r²SCAN run on Li3Cu7P4 (C2/m) finished: net magnetic moment μ = 0.00 Bohr magnetons per atom
HSE06 run on Pt₃P₂S₈ (P3̄m1) finished: net magnetic moment μ = 0.00 Bohr magnetons per atom
r²SCAN run on URuGa (P-62m) finished: net magnetic moment μ = 0.68 Bohr magnetons per atom
r²SCAN run on Ba2Sb2O7 (Cmcm) finished: net magnetic moment μ = 0.00 Bohr magnetons per atom
r2SCAN+rVV10 run on ZnAg₂Y₂ (Immm) (remark: the magnetic order is undecided) finished: net magnetic moment μ = 0.09 Bohr magnetons per atom
HSE06+D3 run on In₂Cu₂Se₃S (C2) finished: net magnetic moment μ = 0.00 Bohr magnetons per atom
r2SCAN+U run on NiZnTe₃O₈ (C2) finished: net magnetic moment μ = 0.00 Bohr magnetons per atom
r2SCAN+U run on LiMnVO4 (Cmcm) finished: net magnetic moment μ = 0.00 Bohr magnetons per atom
r²SCAN run on Zn₁₅BeGe₁₆P₃₂ (I4̄) finished: net magnetic moment μ = 0.00 Bohr magnetons per atom
optB86b-vdW run on Al₂CuLiTe₄ (I4̄) finished: net magnetic moment μ = 0.00 Bohr magnetons per atom
r²SCAN run on CuRh2Se4 (Fd-3m) finished: net magnetic moment μ = 0.00 Bohr magnetons per atom
r²SCAN run on TcCd₇Ag₁₆Si₈O₃₂ (P1) finished: net magnetic moment μ = 0.00 Bohr magnetons per atom
r²SCAN run on Ta₄Ba₃O₁₂ (P4/mmm) finished: net magnetic moment μ = 0.00 Bohr magnetons per atom
r²SCAN run on MgNi5As2 (P21/m) finished: net magnetic moment μ = 0.00 Bohr magnetons per atom
r²SCAN run on Zr24W7N48Se (Cm) finished: net magnetic moment μ = 0.00 Bohr magnetons per atom
r²SCAN run on TaFeB3 (Cmcm) finished: net magnetic moment μ = 0.00 Bohr magnetons per atom
r²SCAN run on Eu₃B₂O₆ (C2/c) finished: net magnetic moment μ = 1.91 Bohr magnetons per atom
r²SCAN run on Ruddlesden-Popper Fe₂La₂BaO₇ finished: net magnetic moment μ = 0.00 Bohr magnetons per atom
r2SCAN+rVV10 run on NO₂AsF₆ (C2/m) finished: net magnetic moment μ = 0.00 Bohr magnetons per atom
r2SCAN+U+rVV10 run on Mo₂MgO₄ (Fd3̄m) finished: net magnetic moment μ = 0.00 Bohr magnetons per atom
revTPSS run on AlZr₄N₂ (P6₃/mmc) (remark: the magnetic order is undecided) finished: net magnetic moment μ = 0.07 Bohr magnetons per atom
r2SCAN+rVV10 run on scheelite-type TcAgO₄ finished: net magnetic moment μ = 0.00 Bohr magnetons per atom
HSE06 run on VTiO₄ (C222₁) finished: net magnetic moment μ = 0.17 Bohr magnetons per atom
r2SCAN+rVV10 run on ScBiS₃ (P2₁/m) finished: net magnetic moment μ = 0.00 Bohr magnetons per atom
r²SCAN run on RuMgLaSrO₆ (P2₁) finished: net magnetic moment μ = 0.00 Bohr magnetons per atom
r²SCAN run on NbMnB3 (Cmcm) finished: net magnetic moment μ = 0.00 Bohr magnetons per atom
r²SCAN run on In₂Ag₂SeS₃ (C2) finished: net magnetic moment μ = 0.00 Bohr magnetons per atom
r²SCAN run on Sn₇Fe₃ (Im3̄m) finished: net magnetic moment μ = 0.00 Bohr magnetons per atom
r2SCAN+rVV10 run on Al₂SiTe (I4̄2d) finished: net magnetic moment μ = 0.00 Bohr magnetons per atom
r²SCAN run on InGaAl2O6 (Pna21) finished: net magnetic moment μ = 0.00 Bohr magnetons per atom
PBEsol run on Zr2SiAs3 (P-4m2) finished: net magnetic moment μ = 0.00 Bohr magnetons per atom
r²SCAN run on AgPTe (Pnma) finished: net magnetic moment μ = 0.00 Bohr magnetons per atom